Calculated properties

HfCl4 adsorbed on a full inhibitor layer of 2,2,6,6-tetramethyl-3,5-heptanedione (enol) (bound by Hthd + OH* → C11H19O2* + H2O; 1.4 per nm²), less one molecule per cell, on amorphous SiO2 with 4.1 OH per 100 Å² of surface (1.45 nm² supercell) was studied in transition-state theory on optB88-vdW//r2SCAN+rVV10 (remark: not checked against measurements; one patch of a glass that a learned potential made; the slab has a lower form; with estimated vibrations), where its Arrhenius parameter E_a of molecular desorption at 250 °C equals 1.48 eV, its lg(k_des/s⁻¹), molecular desorption, T = 150 °C equals 0.0, its lg(k_des/s⁻¹), molecular desorption, T = 250 °C equals 3.4 and its lg(k_des/s⁻¹), molecular desorption, T = 350 °C equals 5.7.